r2SCAN+rVV10 predicts that ordered GeTe₀.₂Se₀.₈ (space group C2/m, #12) (no spin) has a volume of 24.8 Å³ per atom.

r²SCAN gives AuSi (space group Cmcm) a volume of 22.0 Å³ per atom.